[r2SCAN] Cu (copper) (space group Fm-3m), interstitial N paired with Mg substituting for Cu, 108-site supercell, 4.05 Å apart, sharing 1 host neighbour, N beside 6 Cu: shortest N-Cu interatomic distance = 1.91 Å
[ωB97X-D3(BJ)] gaseous YCl3, name: yttrium trichloride: energy of zero-point vibrations = 0.083 eV
[ωB97M-V//ωB97X-D3(BJ)] dipolar dissociation (DD) channel e⁻ + ZrF(OH)3 → F⁻ + [Zr(OH)3]⁺ + e⁻ (gas phase) (remark: not checked against measurements): 0 K thermochemical limit for the reaction = 9.68 eV
[ωB97M-V/SMD//B3LYP-D4] aqueous cleavage of the Si-Si bond of SiH2(OH)-SiH2PH2 (a cluster model of phosphorus-doped silicon) by HF, 3 further explicit waters, etchant at 1 mol/L, associative path (remark: this method missed its lab check): relative Gibbs energy of the pre-reactive complex (25 °C, separated reactants as zero) = 26.1 kJ/mol, relative Gibbs energy of TS1 (Si-F bond forming and H transfer, 25 °C, separated reactants taken as zero) = 62.5 kJ/mol, free energy ΔG of the reaction intermediate referenced to infinitely separated reactants (adduct, 25 °C) = 54.5 kJ/mol, ΔG(TS2) vs. separated reactants (Si–Si cleavage, 2 H transfers, 25 °C) = 83.1 kJ/mol, Gibbs free energy of the product complex relative to the separated reactants at 25 °C = -96.2 kJ/mol
[r2SCAN+rVV10] (111) face of silicon whose topmost atoms each carry a single hydrogen atom, N atom (in N2, which has no bond to the surface; bonded to N; one of 2 alike) of reacted N2O (split into N2 (with no bond to the surface) and O (on Si)), coverage 0.87 per nm² (remark: other products may be lower): r(N-N) = 1.09 Å, height relative to the topmost heavy atom of the surface before adsorption = 3.5 Å
[optB88-vdW//rev-vdW-DF2] dissociation of adsorbed Ir(CH2CHCH) into adsorbed Ir and CH2CHCH on the Si-terminated (011) surface of IrSi (lattice parameters b < a < c) (remark: the same calculation in rev-vdW-DF2 missed its lab check; the surface itself rearranges): reaction barrier measured from the adsorbed reactant = 1.00 eV
[optB88-vdW//r2SCAN+rVV10] clean (110) surface of tungsten, reaction WCl5 → WCl4* + Cl* at a full inhibitor layer of bis(dimethylamino)dimethylsilane (bound by SiMe2(NMe2)2 → SiC4H12N* + C2H6N*; 1.3 per nm²), 1.48 nm² cell (remark: not checked against measurements): reaction energy from the separated reactants to the adsorbed products = -3.24 eV
[ωB97M-V//ωB97X-D3(BJ)] the gas-phase dissociative ionization e⁻ + TaO2H → TaO2⁺ + H + 2 e⁻ (remark: not checked against measurements): 0 K thermochemical limit for the reaction = 11.69 eV
[r2SCAN] 4H-silicon carbide (space group P63mc), Mn_i, 4H polytype, charge +1: Mn–Si interatomic distance (3 closest Si neighbours) = 2.10 Å, radial force constant kr between Mn and each of its 3 nearest Si neighbours = 13.9 eV/Å², Mn–C interatomic distance (3 closest C neighbours) = 2.15 Å, radial force constant kr between Mn and each of its 3 nearest C neighbours = 7.6 eV/Å², interatomic distance r between Mn and its 4th–6th closest C atoms = 2.22 Å, bond-stretching force constant k between Mn and its 4th through 6th closest C atoms = 4.7 eV/Å²
[CCSD(T)//ωB97X-D3(BJ)] gas-phase ion-pair formation e⁻ + CH2(SiMe3)2 → (CH3)3SiCHSi(CH3)3⁺ (rearranged) + H⁻ + e⁻, parent molecule: bis(trimethylsilyl)methane (remark: not checked against measurements): 0 K thermochemical limit for the reaction = 9.63 eV
[r2SCAN+rVV10] wurtzite AlN alloyed with Zn and Hf at 16.7% and 16.7% of the cation sites, respectively, stress-free, one quasi-random Al32Zn8Hf8N48 cell, lowest unconstrained path found for polarization reversal in 48 formula units: transition-state cell volume normalised by the number of cation sites = 22.97 Å³, c/a at the transition state = 1.581, calculated band gap (at the transition state) = 2.31 eV
[r2SCAN] amorphous In-Ga-Zn-O (In:Ga:Zn = 1:3:2), O atom (bonded to 1 In and 2 Ga; 2.95 Å from the defect) at an O vacancy holding one H (charge -1; as H on metal; the missing O was bonded to 3 Ga and 1 Zn; nearest metals Ga at 2.0 Å, Ga at 2.2 Å, Ga at 2.4 Å, Zn at 2.4 Å and Ga at 3.0 Å) (remark: not checked against measurements; a learned potential made the glass; it may ionize in a larger cell; metals trap two of the electrons, and in HSE06 such forms are almost never as stable as charge +1; includes a lasting rearrangement of the glass; without the cell's charged background, about 0.2 eV higher per unit of positive charge; with the core hole its sign may differ): initial-state O 1s binding energy relative to the average for oxygen in the defect-free film = 0.11 eV, defect-induced initial-state shift in the O 1s binding energy of the same atom = -0.15 eV
[harmonic transition-state theory on RPBE//rev-vdW-DF2] reaction Al(CH3CH(CH2)CH3)2(acac)* → Al(CH3CH(CH2)CH3)(acac)* + CH3CH(CH2)CH3* on Al-terminated RuAl(100), acac: acetylacetonate: log10(kf/s⁻¹) at 200 °C = 2.2, log10(kf/s⁻¹) at 300 °C = 4.0, log10(kf/s⁻¹) at 400 °C = 5.3, log10 kb (s⁻¹ per site, unit coverages) at 300 °C = 1.3, log₁₀ of the surface reaction probability per collision from the gas phase at 300 °C = -11.0
[r2SCAN+rVV10] (0001) face of alpha-quartz SiO2 bearing 9.7 geminal silanols per square nanometer, etch step (*O)2SiF2 + Cl2(g) → (*O)SiClF2 + *OCl (Cl2 breaking the Si-O back bond), 1.44 nm² cell (remark: this method missed its lab check on barriers; a lower path may exist): energy barrier from the adsorbed reactants to the transition state = 2.76 eV, TS energy relative to isolated reactants = 2.39 eV, overall barrier height (largest energy of any state relative to any preceding state) = 2.76 eV
[r2SCAN] amorphous In-Ga mixed oxide with a molar In-to-Ga ratio of 1:1, O atom (neighbours Ga at 1.89 Å (which has 4 O), In at 2.14 Å (6 O), Ga at 2.18 Å (5 O), In at 2.37 Å (6 O); 2.63 Å from the defect) at interstitial H (charge -1; as H on metal; nearest metals Ga at 1.8 Å, In at 2.0 Å, In at 2.7 Å, In at 3.1 Å and In at 3.4 Å) (remark: not checked against measurements; a learned potential made the glass; usually not the lowest form at this charge; includes a lasting rearrangement of the glass; without the cell's charged background, about 0.2 eV higher per unit of positive charge; with the core hole its sign may differ): initial-state O 1s binding energy relative to the average for oxygen in the defect-free film = -0.13 eV, defect-induced initial-state shift in the O 1s binding energy of the same atom = 0.40 eV
[r2SCAN] a regular Si-Si bond near the interface of Si4O5N2 on Si(001), 1.0 Å into the Si from interface 1, at a site bonded to 1 O + 3 Si (remark: one site in one model; shallow levels aren't counted): charge state of lowest formation energy over the whole Si band gap = 0.00 e
[HSE06 (partly with r2SCAN force constants) + T-matrix and Boltzmann transport] c-boron arsenide, Zn_i, charge +2, no free-carrier scattering (remark: the same calculation in r2SCAN missed its lab check on dopants that give free carriers): κL at 300 K with 1 × 10¹⁷ defects/cm³ = 1570 W m⁻¹ K⁻¹, lattice thermal conductivity κL (300 K, 1e18 defects/cm³) = 1220 W m⁻¹ K⁻¹, lattice thermal conductivity at 300 K for a defect concentration of 1 × 10¹⁹ cm⁻³ = 474 W m⁻¹ K⁻¹, lattice contribution to the thermal conductivity at 300 K with 1 × 10²⁰ defects per cm³ = 137 W m⁻¹ K⁻¹, lattice thermal conductivity κL (300 K, 1e21 defects/cm³) = 55.3 W m⁻¹ K⁻¹
[r2SCAN+rVV10//rev-vdW-DF2] NiAl(110) (Al/Ni termination) with an N,N'-dimethylacetamidinate adlayer, 1.64 nm² cell, Me-amd: N,N'-dimethylacetamidinate (remark: not checked against measurements; the surface itself rearranges; at best metastable in rev-vdW-DF2; a forced packing, past saturation): integral formation energy per adsorbate at 4.9 nm⁻² coverage, vs. CH4(g), NH3(g) and H2(g) = 5.39 eV
[r2SCAN on r2SCAN+rVV10 geometries] bare TiN(100), surface Ti atom (bonded to 5 N, and to C of the adsorbate; level with the adsorbate-free surface's top heavy atom) beside reacted hexafluorobutadiene (split into C4F5 (on Ti) and F (on Ti)), coverage 0.86 per nm² (remark: other products may be lower): initial-state Bader charge of Ti (no core hole) = 1.90 e, Bader charge of Ti with the core hole (hole charge included) = 1.52 e
[LAK] half-Heusler MgAuSn, r2SCAN structure: resistivity–mean free path product, constant-λ approximation = 11.9 ×10⁻¹⁶ Ω m²
[r2SCAN+rVV10//rev-vdW-DF2] the reaction H2O* + O* → 2 OH* on Si-terminated CoSi2(111) (remark: not checked against measurements): ΔE_rxn (species adsorbed separately) = -1.07 eV
[ωB97M-V/C-PCM//B3LYP-D4] HF-mediated Ge–O bond breaking with H3O⁺ participation in the oxidized-SiGe model compound GeF3-OSiH3 in water, 3 further explicit waters, etchant at 1 mol/L, its parts already together, associative path (remark: this method missed its lab check; in ωB97M-V/SMD it lies below a neighboring minimum, so is no barrier from that side): G(TS3, H transfer) − G(isolated reactants) at 25 °C = -14.7 kJ/mol
[PBEsol on r2SCAN+rVV10 geometries] boron substituting for gallium at the 180-degree domain wall on (21-30) in wurtzite GaN, an IDB* with a kink every 2½ cells, whose step moves those kinks, charge 0, one defect per 87 Å² of wall (remark: not checked against measurements): domain-wall binding energy of the defect (positive = bound) = 0.249 eV, unsigned energy difference of the defect between the two domains = 0.000 eV
[PBE0-D3(BJ)//ωB97X-D3(BJ)] loss of O⁻ from CrOF4 on gas-phase electron attachment to leave neutral CrF4 (remark: not checked against measurements; the double hybrid and the other functionals disagree): 0 K thermochemical limit for the reaction = -0.05 eV